Simulation summary

[r2SCAN+rVV10] pristine copper (100) substrate, surface Cu atom (bonded to 8 Cu, and to N of the adsorbate; 0.1 Å above the adsorbate-free surface's top heavy atom) beside reacted N2O (split into N2 (on Cu) and O (on Cu)), coverage 0.99 per nm² (remark: other products may be lower): shortest bond length Cu-Cu = 2.53 Å, longest bond length Cu-Cu = 2.58 Å, bond length Cu-N (to the adsorbate) = 1.96 Å